Computed values

the third transition state in the aqueous cleavage of the Si-N bond of Si(NHSiH3)3-NH2 (a cluster model of silicon nitride) by HO2⁻ (keeping its O-O bond) (3 further explicit waters, etchant at 1 mol/L, associative path; at this point: Si-N breaks) was studied in B3LYP-D4/C-PCM, where its Si–N(leaving group) distance equals 2.538 Å and its magnitude of the imaginary frequency ν‡ equals 104 cm^-1.
Within TASK on r²SCAN geometries, Si-doped α-Ga$_2$O$_3$ (R-3c) with 6.25% of the Ga sites substituted (2.6×10²¹ cm⁻³) (neutral dopants on a regular lattice, r2SCAN cell of the dopant-free crystal, SOC off) (remark: not checked against measurements) is found to have a Fermi level referenced to the CBM in the charged, jellium-compensated undoped cell with as many conduction electrons of 1.740 eV.
An O atom (bonded to 3 In and 1 Ga; 3.87 Å from the defect) at interstitial H (charge +1; as a hydroxyl; nearest metals Ga at 2.5 Å, In at 2.6 Å, In at 2.6 Å, In at 2.8 Å and Zn at 3.2 Å) in a-InGaZnO (In:Ga:Zn = 2:3:1) was studied in HSE06 on r²SCAN geometries (remark: such values missed their lab check; a learned potential made the glass; includes a lasting rearrangement of the glass), where its oxygen-17 quadrupolar coupling C_Q equals -0.94 MHz.
one adsorbed W atom on a (111)-oriented Au substrate compressed by 3% along both in-plane directions was studied in transition-state theory on RPBE with r²SCAN+rVV10's prefactor (remark: not checked against measurements; the adatom is metastable, as it's lower once it enters or rearranges the surface; the prefactor is assumed, and may be tenfold off; only a scale, as the barrier is under 3 kT), where its rate per path of the adatom exchange mechanism with a surface-layer atom at 400 °C equals 1.3e+11 s⁻¹.
Within r2SCAN, an O atom (bonded to 2 Ga and 1 Zn; 3.04 Å from the defect) (the higher in shift of 2 such) at an O vacancy (charge 0; the missing O was bonded to 1 Ga and 3 Zn; nearest metals Zn at 1.5 Å, Ga at 1.6 Å, Zn at 2.0 Å, Zn at 2.7 Å and Zn at 3.5 Å) in a-InGaZnO (In:Ga:Zn = 1:3:6) (remark: not checked against measurements; a learned potential made the glass; with the core hole its sign may differ) is found to have an initial-state O 1s core-level shift (CLS) from the mean O binding energy in the defect-free film of 0.24 eV and an O 1s binding energy shift without final-state effects, relative to the same atom in the absence of the defect of -0.06 eV.
WCl$_5$ adsorbed on NH$_2$/NH$_3$-terminated GaN(0001), 3 NH$_2$ and 1 NH$_3$ per 4 top Ga atoms (molecular adsorption, coverage 0.95 nm⁻²) was studied in r²SCAN+rVV10 (remark: the slab has an unscreened polarization field; a bond of the surface opens), where its substrate deformation energy E$_{def}$,sub equals 3.12 eV, its adsorbate distortion energy equals 2.02 eV, its adsorbate-surface interaction energy E$_{int}$ at the adsorbed geometry equals -6.14 eV, its nonlocal correlation contribution to the adsorption energy (dispersion) equals -0.57 eV, its ZPE change on adsorption equals 0.03 eV and its highest normal-mode wavenumber of the adsorbate in the harmonic approximation equals 362 cm^-1.
An O atom (bonded to 3 In; 2.22 Å from the defect) at interstitial H (charge +1; as a hydroxyl; nearest metals In at 2.5 Å, In at 2.6 Å, In at 2.8 Å, Ga at 2.9 Å and In at 3.0 Å) in In-Ga-O in the amorphous phase (In:Ga at. ratio 2:1) was studied in LAK on r²SCAN geometries (remark: such values missed their lab check; a learned potential made the glass; includes a lasting rearrangement of the glass), where its oxygen-17 quadrupolar coupling C_Q equals 4.01 MHz.
Within r2SCAN, an O atom (bonded to 2 Ga and 1 Zn; 2.79 Å from the defect) at an O vacancy (charge 0; the missing O was bonded to 3 Ga and 1 Zn; nearest metals Ga at 1.4 Å, Ga at 1.8 Å, Zn at 2.6 Å, Ga at 2.8 Å and Ga at 3.5 Å) in Ga-Zn-O in the amorphous phase (Ga:Zn at. ratio 5:1) (remark: not checked against measurements; a learned potential made the glass; includes a lasting rearrangement of the glass; with the core hole its sign may differ) is found to have an initial-state O 1s core-level shift (CLS) from the mean O binding energy in the defect-free film of -0.28 eV and an O 1s binding energy shift without final-state effects, relative to the same atom in the absence of the defect of -0.14 eV.